[r²SCAN+U] K4Mg3VF12 (space group Im-3m): Mg–F nearest-neighbor distance = 1.96 Å, V–F nearest-neighbor distance = 2.06 Å, K–F nearest-neighbor distance = 2.84 Å
[DFT (r2SCAN)] HfZr2Sn2 (space group P4/mbm): Zr–Sn nearest-neighbor distance = 2.88 Å, Hf–Sn nearest-neighbor distance = 2.96 Å
[DFT (r2SCAN)] Mg4CdIn3 (space group P4/mmm): Mg–Cd nearest-neighbor distance = 3.06 Å, Mg–In nearest-neighbor distance = 3.16 Å
[DFT (r2SCAN)] La3YAl4 (space group P4/mmm): Y–Al nearest-neighbor distance = 3.12 Å, La–Al nearest-neighbor distance = 3.29 Å
[DFT (r2SCAN)] FeCoAlGe (space group P4mm): Fe–Ge nearest-neighbor distance = 2.42 Å, Co–Ge nearest-neighbor distance = 2.45 Å, Fe–Al nearest-neighbor distance = 2.49 Å
[r²SCAN+rVV10] K2LiLuAs2 (space group Ibam): Lu–As nearest-neighbor distance = 2.74 Å, Li–As nearest-neighbor distance = 2.80 Å, K–As nearest-neighbor distance = 3.36 Å
[r²SCAN+rVV10] SrLaY2Se4 (space group P2/m): Y–Se nearest-neighbor distance = 2.89 Å, Sr–Se nearest-neighbor distance = 3.03 Å, La–Se nearest-neighbor distance = 3.04 Å
[DFT (r2SCAN)] Au2P7 (space group C2/m): smallest phosphorus–phosphorus separation d_min = 2.19 Å, Au–P nearest-neighbor distance = 2.34 Å
[r²SCAN+U] LiV(HPO4)(PO4) (space group P21): H–O nearest-neighbor distance = 1.03 Å, P–O nearest-neighbor distance = 1.50 Å, V–O nearest-neighbor distance = 1.76 Å, Li–O nearest-neighbor distance = 1.90 Å
[DFT (r2SCAN)] Zr2NiZn6 (space group P-3m1): Ni–Zn nearest-neighbor distance = 2.40 Å, Zr–Zn nearest-neighbor distance = 2.88 Å
[DFT (r2SCAN)] CaCu2In2 (space group C2/m): smallest copper–copper separation d_min = 2.50 Å, Cu–In nearest-neighbor distance = 2.64 Å, Ca–Cu nearest-neighbor distance = 3.01 Å
[DFT (r2SCAN)] YCmZr2O7 (space group Imma): Zr–O nearest-neighbor distance = 2.08 Å, Y–O nearest-neighbor distance = 2.25 Å, Cm–O nearest-neighbor distance = 2.34 Å
[r²SCAN+rVV10] Tl2AgIrCl6 (space group Fm-3m): Ir–Cl nearest-neighbor distance = 2.35 Å, Ag–Cl nearest-neighbor distance = 2.62 Å, Tl–Cl nearest-neighbor distance = 3.51 Å
[DFT (r2SCAN)] CaPtGe (space group P21/c): Pt–Ge nearest-neighbor distance = 2.42 Å, Ca–Pt nearest-neighbor distance = 2.98 Å
[r²SCAN+rVV10] C12H11BrN2O (space group P-1): C–H nearest-neighbor distance = 1.08 Å, C–O nearest-neighbor distance = 1.23 Å, C–N nearest-neighbor distance = 1.32 Å, smallest carbon–carbon separation d_min = 1.37 Å, C–Br nearest-neighbor distance = 1.90 Å
[DFT (r2SCAN)] Mg2MnGaN4 (space group Pmn21): Mn–N nearest-neighbor distance = 1.76 Å, Ga–N nearest-neighbor distance = 1.92 Å, Mg–N nearest-neighbor distance = 2.04 Å
[DFT (r2SCAN)] NbPdP2 (space group Pnma): Pd–P nearest-neighbor distance = 2.41 Å, Nb–P nearest-neighbor distance = 2.54 Å
[DFT (r2SCAN)] MnFePt2 (space group Cmmm): Fe–Pt nearest-neighbor distance = 2.69 Å, Mn–Pt nearest-neighbor distance = 2.69 Å
[DFT (r2SCAN)] Co3NiAlGe3 (space group R3): Co–Ge nearest-neighbor distance = 2.33 Å, Ni–Ge nearest-neighbor distance = 2.36 Å, Co–Al nearest-neighbor distance = 2.43 Å
[DFT (r2SCAN)] Pd3Pt2Au (space group P4/mmm): Pd–Pt nearest-neighbor distance = 2.76 Å, smallest gold–gold separation d_min = 2.79 Å
[DFT (r2SCAN)] MgRhCu2 (space group I-4m2): Mg–Cu nearest-neighbor distance = 2.63 Å, Mg–Rh nearest-neighbor distance = 2.63 Å, Rh–Cu nearest-neighbor distance = 2.63 Å
[DFT (r2SCAN)] InZrF5 (space group P21/c): Zr–F nearest-neighbor distance = 2.02 Å, In–F nearest-neighbor distance = 2.56 Å
[DFT (r2SCAN)] YMgIn (space group P-62m): Mg–In nearest-neighbor distance = 2.92 Å, Y–In nearest-neighbor distance = 3.23 Å
[DFT (r2SCAN)] RbPuOsO6 (space group Imma): Os–O nearest-neighbor distance = 1.86 Å, Pu–O nearest-neighbor distance = 2.10 Å, Rb–O nearest-neighbor distance = 3.25 Å
[r²SCAN+rVV10] KCuPaSe3 (space group Cmcm): Cu–Se nearest-neighbor distance = 2.43 Å, Pa–Se nearest-neighbor distance = 2.85 Å, K–Se nearest-neighbor distance = 3.28 Å
[DFT (r2SCAN)] Y2MnPd9 (space group P4/mmm): Mn–Pd nearest-neighbor distance = 2.75 Å, smallest palladium–palladium separation d_min = 2.75 Å, Y–Pd nearest-neighbor distance = 2.87 Å
[r²SCAN+U] Ba2CrPuO6 (space group Fm-3m): Cr–O nearest-neighbor distance = 2.01 Å, Pu–O nearest-neighbor distance = 2.13 Å, Ba–O nearest-neighbor distance = 2.93 Å
[r²SCAN+U] NaYMnWO6 (space group P21): W–O nearest-neighbor distance = 1.83 Å, Mn–O nearest-neighbor distance = 2.11 Å, Y–O nearest-neighbor distance = 2.25 Å, Na–O nearest-neighbor distance = 2.30 Å
[r²SCAN+rVV10] Ra3Mg2Sb4 (space group C2/m): smallest antimony–antimony separation d_min = 2.85 Å, Mg–Sb nearest-neighbor distance = 2.87 Å, Ra–Sb nearest-neighbor distance = 3.54 Å
[DFT (r2SCAN)] La3Al3Ge2 (space group Cmcm): smallest aluminum–aluminum separation d_min = 2.48 Å, Al–Ge nearest-neighbor distance = 2.51 Å, La–Al nearest-neighbor distance = 3.13 Å, La–Ge nearest-neighbor distance = 3.17 Å
[DFT (r2SCAN)] KLiMnS2 (space group I-4m2): Li–S nearest-neighbor distance = 2.41 Å, Mn–S nearest-neighbor distance = 2.41 Å, K–S nearest-neighbor distance = 3.46 Å
[r²SCAN+rVV10] Cs2NaTaSe4 (space group Fddd): Ta–Se nearest-neighbor distance = 2.40 Å, Na–Se nearest-neighbor distance = 2.83 Å, Cs–Se nearest-neighbor distance = 3.66 Å